Simulation summary

Compound	Space group	System	Functional	Result
LiSO<sub>3</sub>F	C2/m	-	rVV10	lowest ω<sub>opt</sub>(Γ) (< 0 if imaginary) 10.25 cm^-1
RbNaAuBi	Ama2	-	hybrid DFT (HSE06)	lowest ω<sub>opt</sub>(Γ) (< 0 if imaginary) 29.25 cm^-1
ReB2-type RuB<sub>2</sub>	P6<sub>3</sub>/mmc	-	PET-MAD-S 1.6 (machine-learned potential)	lowest ω<sub>opt</sub>(Γ) (< 0 if imaginary) 167.8 cm^-1
Cd<sub>2</sub>Pb<sub>3</sub>S<sub>3</sub>Se<sub>2</sub>	Imm2	-	PET-OMAD-S (machine-learned potential)	lowest ω<sub>opt</sub>(Γ) (< 0 if imaginary) -39.36 cm^-1
NbMoSi<sub>2</sub>C<sub>4</sub>	P3m1	at 4 GPa	hybrid DFT (HSE06)	lowest ω<sub>opt</sub>(Γ) (< 0 if imaginary) 76.35 cm^-1
Sr<sub>4</sub>PbO<sub>5</sub>	I4	-	DFT-PBEsol	lowest ω<sub>opt</sub>(Γ) (< 0 if imaginary) 70.63 cm^-1; average high-frequency dielectric constant 4.810; zero-frequency electronic refractive index (directional average) 2.193; Δn (n<sub>e</sub> − n<sub>o</sub>) 0.088
LiSr<sub>2</sub>NTe	P4/mmm	-	PET-OMAD-S (machine-learned potential)	lowest ω<sub>opt</sub>(Γ) (< 0 if imaginary) 84.89 cm^-1
Au3Cu	Pm-3m	+2% biaxial strain in the (110) plane	HISS	lowest ω<sub>opt</sub>(Γ) (< 0 if imaginary) 78.28 cm^-1
HfScZn<sub>2</sub>	Fm-3m	at the lattice parameters of HfTiZn<sub>2</sub>	WC	lowest ω<sub>opt</sub>(Γ) (< 0 if imaginary) 159.5 cm^-1
NbWSiC<sub>3</sub>	P3m1	-	DFT-PBEsol	lowest ω<sub>opt</sub>(Γ) (< 0 if imaginary) 81.52 cm^-1
Sc<sub>2</sub>TiRh<sub>3</sub>	Cmmm	-	MACE-MPA-0 (machine-learned potential)	lowest ω<sub>opt</sub>(Γ) (< 0 if imaginary) 95.63 cm^-1
Cu<sub>2</sub>GeS<sub>2</sub>Se	Imm2	-	MACE-MPA-0 (machine-learned potential)	lowest ω<sub>opt</sub>(Γ) (< 0 if imaginary) 65.94 cm^-1
HfAuAl	P-62m	-	PET-OMat-S (machine-learned potential)	lowest ω<sub>opt</sub>(Γ) (< 0 if imaginary) 73.95 cm^-1
Ga<sub>2</sub>BiSbO<sub>8</sub>	Cmmm	-	MACE-MPA-0 (machine-learned potential)	lowest ω<sub>opt</sub>(Γ) (< 0 if imaginary) 99.78 cm^-1
ZrMo<sub>2</sub>O<sub>8</sub>	C2/m	under +1.12% shear between [100] and [010]	PET-OMat-S+D3(BJ) (machine-learned potential)	lowest ω<sub>opt</sub>(Γ) (< 0 if imaginary) 71.91 cm^-1
AsCl<sub>2</sub>Br	P1	at 8 GPa	PET-OMat-S+D3(BJ) (machine-learned potential)	lowest ω<sub>opt</sub>(Γ) (< 0 if imaginary) 78.87 cm^-1